First-principles data

## TaVP2O10 (space group P4mm)
mBJ results
remark: doubtful
average electron effective mass: 3.13 mₑ

## CrBO4 (space group I-4, #82)
r2SCAN meta-GGA results
average electron effective mass: 4.61 mₑ

## Zn3S2Te (space group P6_3mc, #186)
HSE03+SOC results
average electron effective mass: 0.17 mₑ

## BaPdO3 (space group C2/m, #12)
GGA-PBEsol results
remark: doubtful
average electron effective mass: 1.07 mₑ

## Al4B2N2As3P (space group P1, #1)
r2SCAN meta-GGA results
average electron effective mass: 0.38 mₑ

## ordered MoS1.25Se0.5Te0.25 (space group Pm, #6), 2D sheet, N = 3 layers
r²SCAN+D3(BJ) results
average electron effective mass: 0.52 mₑ

## Cs2PtHgBr6 (space group I4/mmm, #139)
r2SCAN meta-GGA results
average electron effective mass: 0.31 mₑ

## Hf2SnS4Se2 (space group Cm, #8)
mTASK results
remark: doubtful
average electron effective mass: 0.68 mₑ